Computed values

Na8Cu4Ti4S15Cl (P-6m2) / GGA-PBEsol / lattice constant a 8.032 Å / lattice constant c 11.70 Å
w-InN, In-site Ti, site fraction 1/18 / r²SCAN / lattice constant a 3.539 Å / lattice constant c 5.720 Å / mean distance from the doped site to its 4 nearest neighbours 1.960 Å / change in volume per atom -0.838 %
MoSSe, sheet / GGA-PBE / lattice constant a 3.249 Å / height between the outermost atoms 3.234 Å
ordered Ta0.5Nb0.5N (P-6), Ta-site Hf (3-fold site), site fraction 1/9 / GGA-PBE / lattice constant a 5.241 Å / lattice constant c 5.851 Å / mean distance from the doped site to its 3 nearest neighbours 2.090 Å / change in volume per atom 0.366 %
SiGe (Pm), Ga substituting for Si (next to 4 Ge), 1 in 16 / GGA-PBE / lattice constant a 6.554 Å / lattice constant b 3.939 Å / lattice constant c 6.869 Å / mean distance from the doped site to its 4 nearest neighbours 2.462 Å / change in volume per atom 0.494 %
ordered In0.75Ga0.25As0.5Sb0.5 (R3m) / GGA-PBE / lattice constant a 4.461 Å / lattice constant c 43.74 Å
ordered Mg0.5Cd0.5 (P3m1), Cd-site In (site 2 of 3), 16.7% In-doped, under +1.5% (0001) epitaxial strain / GGA-PBE / lattice constant a 3.273 Å / lattice constant c 14.97 Å / mean distance from the doped site to its 12 nearest neighbours 3.257 Å / change in volume per atom 2.619 %
ordered Hf0.5Zr0.5S2 (C2/m), Zr-site Bi, 16.7% Bi doping / r²SCAN+D3(BJ) (remark: doubtful: two programs disagree under rev-vdW-DF2) / lattice constant a 13.19 Å
ordered Mg0.4Zn0.6O (R3m), O-site N (site 4 of 5), site fraction 1/15 / GGA-PBE / lattice constant a 3.269 Å / lattice constant c 39.83 Å / mean distance from the doped site to its 4 nearest neighbours 1.980 Å / change in volume per atom 0.091 %
ordered Hf0.5Zr0.5N (P4/mmm), N-site As (next to 2 Hf and 4 Zr), site fraction 1/16 / GGA-PBEsol / lattice constant a 3.244 Å / lattice constant c 4.586 Å / mean distance from the doped site to its 6 nearest neighbours 2.471 Å / change in volume per atom 4.325 %
ordered W0.5Mo0.5Se1.5Te0.5 (P3m1) / rev-vdW-DF2 / lattice constant a 3.359 Å / lattice constant c 26.64 Å
ordered Mg0.25Zn0.75O (P3m1) / GGA-PBEsol / lattice constant a 3.251 Å / lattice constant c 10.37 Å / density 4.978 g/cm³ / mean distance to the nearest neighbour 1.973 Å / shortest distance between two atoms 1.962 Å
ordered Mg0.2Zn0.8O (R3m) / GGA-PBE / lattice constant a 3.267 Å / lattice constant c 39.90 Å
C15b Laves phase MgCu4Sn, Sn-site Pb, site fraction 1/4 / GGA-PBE / lattice constant a 7.115 Å / mean distance from the doped site to its 16 nearest neighbours 3.009 Å / change in volume per atom 1.204 %
CaH2O2 (P-3m1) / PBE+D3(BJ) / lattice constant a 3.588 Å / lattice constant c 4.773 Å / density 2.312 g/cm³ / mean distance to the nearest neighbour 1.258 Å / mean spacing of the layers 4.773 Å; vs experimental value: a = 3.584, c = 4.896 Å (CdI2 type), density 2.24 g/cm³ (hexagonal, 298 K)
cubic KMnF3, Mn-site Cu, 25% Cu doping / GGA-PBE (remark: not the ground state) / lattice constant a 4.213 Å / mean distance from the doped site to its 6 nearest neighbours 2.165 Å / change in volume per atom -3.577 %